First-principles data

Q: What does r²SCAN give for CeMo3Ru3B5 (P-6, hexagonal)?
A: The formation energy is -0.21 eV/atom.

Q: What does r2SCAN+U give for PbMnF6 (Fm-3m, cubic)?
A: The formation energy is -2.45 eV/atom.

Q: What does r2SCAN+U give for LiCrGeO4 (Pnma)?
A: The formation energy is -2.18 eV/atom.

Q: What does r2SCAN+rVV10 give for MgBeTe2 (Pna2_1, orthorhombic)?
A: The formation energy is -0.71 eV/atom.

Q: What does r2SCAN+rVV10 give for ThSn2Te4 (I-42d)?
A: The formation energy is -0.70 eV/atom.

Q: What does r2SCAN+rVV10 give for Li2TcI6 (C2/m, monoclinic)?
A: The formation energy is -0.69 eV/atom.

Task: estimate the r2SCAN+rVV10 result for PbC6ClF (P-1, triclinic).
Answer: formation energy -0.65 eV/atom

Task: estimate the r2SCAN+rVV10 result for ordered K0.5Na0.5CuO2 (Cmcm, orthorhombic).
Answer: formation energy -1.16 eV/atom

Task: estimate the r²SCAN result for Li4AlOsO6 (C2, monoclinic).
Answer: formation energy -2.19 eV/atom

Task: estimate the PBE result for GdTh2As2Te (P63/mmc).
Answer: formation energy -1.34 eV/atom

Q: What does r2SCAN+rVV10 give for Mn2Sb2Te5 (P-3m1, trigonal)?
A: The formation energy is -0.31 eV/atom.

Q: What does PBE give for CuBe2GaS4 (Pmn2_1, orthorhombic)?
A: The formation energy is -0.80 eV/atom.

Task: estimate the r2SCAN+rVV10 result for Sn2TaO2F5 (P-1, triclinic) (spin-restricted).
Answer: formation energy -2.73 eV/atom

Task: estimate the r2SCANh result for Li5Cu3Se4 (P-43m).
Answer: formation energy -0.97 eV/atom

Q: What does HSE06 give for RbSr(CO3)F (P-6m2, hexagonal)?
A: The formation energy is -2.50 eV/atom.

Task: estimate the r2SCAN+D4 result for beta-Se2Br2.
Answer: formation energy -0.09 eV/atom